Calculated properties

Q: What does TASK on r2SCAN geometries give for Zn-site-doped ZnO (P63mc, [Sc]/([Sc]+[Zn]) = 2.78%, N_Sc = 1.2×10²¹ cm⁻³) (periodic neutral impurities, r2SCAN lattice of the undoped host, spin-orbit coupling neglected) (remark: not checked against measurements)?
A: The electron Fermi energy referenced to the conduction band edge is 1.116 eV.

Task: estimate the ωB97X-D3(BJ) result for gaseous CuF2⁻ (singlet, anion of: copper difluoride).
Answer: r(Cu-F) (center to ligand) 1.820 Å and F–Cu–F interatomic angle 180 °